With transition-state theory on rev-vdW-DF2, we obtain for an isolated N adatom on the bare RuO$_2$(110) surface (remark: the same calculation in r2SCAN+rVV10 missed its lab check on barriers; the search for paths was incomplete; the adatom is metastable, as it's lower once it enters or rearranges the surface; a saddle lies slightly off the traced path; the prefactor is assumed, and may be tenfold off) a hop frequency per pathway in the easiest direction at 25 °C of 4.5e-09 s⁻¹, a hop frequency per pathway in the easiest direction at 100 °C of 7.4e-05 s⁻¹, a hop frequency per pathway in the easiest direction at 250 °C of 4.8 s⁻¹ and a hop frequency per pathway in the easiest direction at 400 °C of 2200 s⁻¹. With rev-vdW-DF2//r²SCAN+rVV10, we obtain for N-adsorbed Mo(211) (θ = 16.5 N/nm², initially adsorbate-free surface) (surface unit cell of 0.97 nm²) (remark: a rebuilt layer, which a real surface needn't reach; its electronic state is in doubt; r2SCAN+rVV10 missed its lab check on level shifts; r2SCAN+rVV10's magnetism here may be an artefact) a surface work function of 4.94 eV and a Δφ vs. the unmodified surface of 0.58 eV. Calculations on the gas–solid reaction ScBr$_3$(g) + 5/2 SiH$_2$Cl$_2$(g) → ScSi(s) + 3/2 SiBr$_2$(g) + 5 HCl(g), written per ScBr$_3$ molecule with RPBE//rev-vdW-DF2 (remark: this method missed its lab check, putting depositions too far uphill) yield a reaction energy (electronic) of 6.20 eV, a reaction free energy at 200 °C with each gas at 1 bar of 4.32 eV, a reaction free energy at 300 °C with each gas at 1 bar of 3.95 eV and a reaction free energy at 400 °C with each gas at 1 bar of 3.59 eV. Calculations on an O atom (of a hydroxyl; neighbours In at 2.18 Å (which has 6 O), In at 2.29 Å (6 O), In at 2.56 Å (6 O); H at 0.975 Å; 0.97 Å from the defect) at interstitial H (charge +1; as a hydroxyl; nearest metals Zn at 2.5 Å, In at 2.6 Å, In at 2.7 Å, In at 2.9 Å and In at 3.1 Å) in amorphous oxide of In and Zn in the atomic ratio 5:1 with r²SCAN with half a core hole (remark: such values missed their lab check; a learned potential made the glass) yield a ΔE$_{onset}$ (O K-edge XAS, relative to the same atom without the defect) of 1.86 eV and a ΔE$_{centroid}$ (O K-edge XAS, relative to the same atom without the defect) of 1.41 eV. With r²SCAN+rVV10, we obtain for non-polar orthorhombic Hf$_{0.5}$Zr$_{0.5}$O$_2$ (space group Pbcn) co-doped with 6.25 cat.% Al and 6.25 cat.% Ta (coherent with the (001) plane of the polar phase at 0% biaxial strain, in its own most stable orientation, one SQS supercell (Hf$_{14}$Zr$_{14}$Al$_2$Ta$_2$O$_{64}$)) an effective CN of Ta of 5.8, an average bond length of Ta of 1.992 Å, an effective CN of O of 2.9 and an average bond length of O of 2.081 Å. Calculations on N on O's site in amorphous Ga-Zn oxide (Ga:Zn = 2:1) (at an O site originally bonded to Ga at 1.83 Å, Ga at 1.84 Å, Zn at 2.02 Å, Fermi level at the conduction band minimum, against ½N2 and ½O2) with r²SCAN (remark: a learned potential made the glass; not checked against measurements, and a related check on crystals missed; one site in one model) yield a formation energy at charge +1 of 6.28 eV and a formation energy at charge -1 of 4.06 eV. Calculations on the gas-phase dissociative ionization e⁻ + MgCl(NMe2) → MgCl + NMe2⁺ (rearranged) + 2 e⁻ with ωB97M-V//ωB97X-D3(BJ) (remark: not checked against measurements) yield a thermodynamic threshold energy at 0 K of 8.63 eV. Calculations on Hf(CH3)2Cp2 adsorbed on Si-terminated HfSi(210) (axes b < c < a) with rev-vdW-DF2 (remark: this method missed its lab check) yield an adsorption energy ΔE$_{ads}$ (exothermic negative) of -1.28 eV and a formation energy with Hf(s), CH$_4$(g) and H$_2$(g) as reference states of 9.67 eV. With HISS, we obtain for an N dangling bond (backed by two Si) with added H near the interface of Si3N4 on the polar faces of GaN (4.6 Å into the amorphous Si3N4 from interface 2, the N face, (000-1), of GaN against Si3N4) (remark: one site in one model; a lower structure may be missing; not checked against measurements) a defect passivation energy with a reservoir of H$_2$ molecules and a mid-gap Fermi level in GaN (negative for an exothermic reaction) of -2.25 eV. With r²SCAN on HSE06 geometries, we obtain for Re on Mg's site in MgO [Fm-3m] (charge +3, spin 1, about D4h symmetry) a combined contribution of all magnesium atoms to the net spin magnetisation of 0.03 electrons, a combined contribution of all oxygen atoms to the net spin magnetisation of 0.55 electrons and a combined contribution of all rhenium atoms to the net spin magnetisation of 1.43 electrons. Calculations on the band of the umbrella of CH3 bonded to O (3 modes per cell) at the reacting site before the step O-Hf(OMe)3* → O-HfH(OMe)2* + H2C=O (earlier: Hf(OMe)4 monomer binds at O-H and loses OMe as MeOH) on α-cristobalite SiO$_2$(101) with a single-silanol density of 4.9 nm⁻² (1.6 nm² supercell) with GGA-PBEsol (remark: not checked against measurements; rough, from few k-points) yield an IR intensity per cell summed over both in-plane directions of 4.0 km/mol. Calculations on wurtzite AlN with Li on 8.33% of the cation sites and P on 8.33% of the cation sites (stress-free, one quasi-random Al40Li4P4N48 cell, uniform polarization reversal through the layered hexagonal structure) with r²SCAN+rVV10 yield a mean anion displacement relative to the cations of 1.147 Å and an effective charge of an anion over its travel of -3.02 e.